Computed values

r2SCAN+D3(BJ) run on InGaSeTe (R3m, no. 160), iodine dopant on a tellurium site, sublattice concentration 1/7 finished: lattice constant a = 4.067 Å, lattice constant c = 25.31 Å, mean distance from the doped site to its 3 nearest neighbours = 2.836 Å, change in volume per atom = 0.857 %